Calculated properties

At the DFT (PBE) level, tetragonal Al2NiRh (P4/mmm) ((001) in-plane biaxial strain of -3.6%) shows a DOS within ~0.2 eV of E_F of 0.346 states/eV per atom, an average Fermi velocity of 5.608 10⁵ m/s, a ΔE vs. the undeformed cell of 16.84 meV atom⁻¹ and an avg. in-plane stress (+ = tension) of -5.829 GPa.
At the PBE+D3(BJ) level, monoclinic TaBiSe4 (Cm) ((100) in-plane biaxial strain of +1%) shows a DOS within ~0.2 eV of E_F of 0.345 states/eV per atom, a ΔE vs. the undeformed cell of 1.629 meV atom⁻¹ and an avg. in-plane stress (+ = tension) of 1.145 GPa.
According to DFT (PBE), orthorhombic NbZr2HfN4 (Cmmm) ((001) in-plane biaxial strain of +2.25%) has a DOS within ~0.2 eV of E_F of 0.363 states/eV per atom.
According to AM05, TaTi3Si3Ge (Pmm2) has a DOS within ~0.2 eV of E_F of 0.598 states/eV per atom.
According to DFT (PBE), hexagonal chromium(III) phosphide (P-6m2) has a DOS within ~0.2 eV of E_F of 0.575 states/eV per atom, an average Fermi velocity of 3.683 10⁵ m/s and a ΔE relative to Pnma of 38.93 meV atom⁻¹.
At the r²SCAN+rVV10 level, orthorhombic ordered Ta0.5Nb0.5N (Pmmn) (5 GPa) shows a DOS within ~0.2 eV of E_F of 0.392 states/eV per atom.
According to SCAN, hexagonal NbPF (P-6m2) (remark: doubtful) has a DOS within ~0.2 eV of E_F of 0.418 states/eV per atom.
At the DFT-LDA level, orthorhombic ScMgGe2 (Amm2) ((001) in-plane biaxial strain of -1.6%) shows a DOS within ~0.2 eV of E_F of 0.431 states/eV per atom and an average Fermi velocity of 4.511 10⁵ m/s.